DFT results

Crystal; Space group; Case; Functional; Remark; Result; lab value
Cd2GeSiP4; I-4; -; DFT-PBEsol; -; conduction-band effective mass 0.24 m_0; -
NbMo3S4Se4; P-6m2; S_Se[0] defect (next to 3 Mo), calculated in a cell of 36 atoms; HSE06+D3(BJ); -; average DOS within approximately ±0.4 eV of the Fermi level 0.172 states/eV per atom; -
aluminum arsenate; Cmmm; Cl_O defect (next to 2 Al and 1 As), sublattice concentration 1/32; SevenNet-0 (machine-learned potential); -; substitution energy 4.34 eV; -
Ga4AlN3P2(100) surface; C2; 7.7 Å thick layer; HISS; doubtful: it includes the strain energy of another functional's geometry; surface energy 1.95 J/m^2; -
Sr4Ti4O11; Pmm2; V_O[0] defect (site 5 of 5), calculated in a cell of 38 atoms; hybrid DFT (HSE06); -; "average DOS within approximately ±0.4 eV of the Fermi level 0.165 states/eV per atom; near-EF spin polarization 51.93 %; maximum site-projected spin moment 0.374 μ_B"; -
Ba5V5O14; P-3m1; C substituting for O (2-fold site), 1 in 14; WC; -; "average DOS within approximately ±0.4 eV of the Fermi level 0.310 states/eV per atom; near-EF spin polarization 61.99 %; net spin magnetic moment per cell 4.83 μ_B; maximum site-projected spin moment 1.803 μ_B"; -
Mg2Cd3HgS6; Cm; neutral S vacancy (next to 3 Cd and 1 Mg), 36-atom cell; hybrid DFT (HSE06); -; "calculated widest band gap in the vicinity of the Fermi level 2.211 eV; calculated E_gap (HOMO-LUMO) 2.211 eV"; -
La4Zn3Ga; R-3m; (11-20) surface, 5.2 Å film; DFT (r2SCAN); -; vacuum work function 2.83 eV; -
Au3In5Sb(010) surface; Imm2; 20.9 Å thick layer; DFT-PBEsol; -; vacuum work function 4.25 eV; -
Sc3Rh2Al; P4/mmm; V_Rh[0] defect, calculated in a cell of 24 atoms; DFT (r2SCAN); -; average DOS within approximately ±0.4 eV of the Fermi level 0.549 states/eV per atom; -
TaTiCo6; Cmmm; -; DFT-PBEsol; -; "volumetric mass density 10.47 g/cm3; mean NN distance 2.502 Å; avg. distance from Ti to its 12 NNs 2.529 Å; avg. distance from Ta to its 12 NNs 2.545 Å"; -
Ag9ZnIn2; P4/mmm; Au substituting for In, 1 in 4; OFR2; -; average DOS within approximately ±0.4 eV of the Fermi level 0.290 states/eV per atom; -
Mg3Sc4Ru(110) surface; P4/mmm; 6.8 Å thick layer; DFT-PBEsol; -; calculated band gap 0.00 eV; -
MgCd2Hg2Te5; R3m; (11-20) surface, 4.6 Å film; DFT (r2SCAN); -; surface energy 0.20 J/m^2; -
LaYIrGa; -; (010) film, about 10 Å thick (on the ordered crystal's own axes), with Sn for the outermost Ga; DFT-PBEsol; -; "mean NN distance 2.724 Å; thickness between the outermost atoms 9.118 Å; dNN between a substituted site and the rest of the film 2.664 Å"; -
CaMgSb; I4/mmm; Sc_Ca defect, sublattice concentration 1/18; r2SCAN+SOC; -; average DOS within approximately ±0.4 eV of the Fermi level 0.201 states/eV per atom; -
CaLa4Zn5(110) surface; P4/mmm; 10.4 Å thick layer; DFT-PBEsol; -; vacuum work function 2.96 eV; -
HfTi3Pt6Ni6; Fmm2; -; DFT-PBEsol; -; V/N 13.4 A^3/atom; -
Ca2La3Sn3; P63/mcm; V_La[0] defect, 32-atom cell, chemical potentials of the pure elements; r2SCAN+rVV10; doubtful: it includes the strain energy of another functional's geometry; ΔEf 2.68 eV; -
Y6ScAlN8; P2/m; neutral Sc interstitial, 32-atom cell; DFT (r2SCAN); -; displacement d_max of the most displaced host atom 2.095 Å; -
GdBiO3; Cm; V_O[0] defect (site 2 of 4), calculated in a cell of 30 atoms; DFT-PBEsol; -; "net spin magnetic moment per cell 42 μ_B; maximum site-projected spin moment 6.840 μ_B"; -
ZB indium phosphide; -; O_i[0] defect, calculated in a cell of 32 atoms; DD-RSH-CAM; -; "calculated widest band gap in the vicinity of the Fermi level 1.328 eV; calculated E_gap (HOMO-LUMO) 1.328 eV"; undoped InP (sphalerite, F-43m): band gap = 1.35 eV (at Γ)
beryllium diphosphide(001) surface; P21/c; 10.3 Å thick layer; DFT (LDA); doubtful: it includes the strain energy of another functional's geometry; surface energy 1.30 J/m^2; -
Ag6SiSO8; I41/amd; Se_Ag defect (5-fold site), sublattice concentration 1/12; DFT (r2SCAN); -; "a-axis length 6.936 Å; cell length c 18.18 Å; mean distance between the dopant and its 2 nearest neighbours 2.112 Å; per-atom volume change ΔV/V0 0.756 %"; -
Sr2PdO4; Pbam; -; MACE-MPA-0+D3(BJ) (machine-learned potential); without LO-TO splitting; highest phonon wavenumber at q = 0 (without LO–TO splitting) 483 cm⁻¹; -
tetragonal zircon bismuth vanadate(100) surface; I41/amd; 11.0 Å thick layer; r2SCAN+D3(BJ)-ATM; -; calculated minimum direct band gap 2.796 eV; -
Ti2RuFe2IrZnGa; I212121; -; DFT-PBEsol; -; formation enthalpy -0.45 eV/atom; -
Cd3ZnSTe3(11-20) surface; R3m; 11.0 Å thick layer; HSE12; -; valence band maximum below the vacuum level 6.00 eV; -
CoPt5(010) surface; Cmmm; 5.8 Å thick layer; DFT (r2SCAN); -; surface energy 1.84 J/m^2; -
LaCoAl; P21/c; (010) surface, 8.8 Å film; SCAN+rVV10; -; calculated band gap 0.00 eV; -
InGa2BAs4(11-20) surface; R3m; 9.8 Å thick layer; DFT-PBEsol; -; valence band maximum below the vacuum level 4.75 eV; -
Mg4IrPtSi2(11-20) surface; P-6m2; 8.4 Å thick layer; DFT (r2SCAN); -; average DOS within approximately ±0.2 eV of the Fermi level 0.262 states/eV per atom; -